Rb2NaScCl6 in #225 by HSE06 -> calculated bandgap energy 5.58 eV